With BEEF-vdW, we obtain for A15 V3Al (+1% biaxial strain in the (001) plane) (remark: doubtful) an E_strain of -1.099 meV atom⁻¹.
Calculations on In3Al2Ga2P2As5 (Cm) with PBEsol yield an E_form of -0.3 eV per atom.